B3LYP-D4/C-PCM run on acid hydrolysis of the Ta–O bond in the Ta2O5 cluster model TaO(OH)2-OTaO(OH)2 by aqueous H3O⁺, 2 further explicit waters, etchant at 1 mol/L, hydrolysis (remark: this method missed its lab check; the metal has fewer neighbors than in many solids, so may react far more easily than its film; the metal may hold too few waters; ωB97M-V's barriers on metals are below measured ones; forms with a further bridge, which can be much lower, were left out) finished: Gibbs free energy at 25 °C of the upper point relative to the lower point (points taken from the ωB97M-V barrier) = 63.5 kJ mol⁻¹
B3LYP-D4/C-PCM run on the aqueous cleavage of the Si-Si bond of SiH(GeH3)2-SiH3 (a cluster model of SiGe) by HF, 3 further explicit waters, etchant at 1 mol/L, direct path with no adduct (remark: this method missed its lab check) finished: Gibbs free energy at 25 °C of the upper point relative to the lower point (points taken from the ωB97M-V barrier) = 139.5 kJ mol⁻¹
B3LYP-D4/C-PCM run on Si-N bond breaking by H2O, with assistance from H3PO4, in the water-solvated Si(NH2)3-NHSi(CH3)3 cluster model of SiCN, 3 further explicit waters, etchant at 1 mol/L, associative path (remark: this method missed its lab check; the vibrations don't confirm a saddle; probably overstates the barrier, as another protonated group would leave first; ωB97M-V's Si-N barriers are far below those from measured etch rates) finished: Gibbs free energy at 25 °C of the upper point relative to the lower point (points taken from the ωB97M-V barrier) = 94.0 kJ mol⁻¹
B3LYP-D4/C-PCM run on OH⁻ attack on Si(GeH3)2F–H (molecular model of SiGe) in water with rupture of the Si–H bond, 3 further explicit waters, etchant at 1 mol/L, associative path (remark: this method missed its lab check) finished: Gibbs free energy at 25 °C of the upper point relative to the lower point (points taken from the ωB97M-V barrier) = 49.5 kJ mol⁻¹